Computed values

According to N12, Sn6Si3Ge (Cm, monoclinic) (remark: doubtful: it includes the strain energy of another functional's geometry) has an energy of mixing from Sn3Si2 and Sn3Ge2 in the Imm2 structure of 3.428 meV/atom.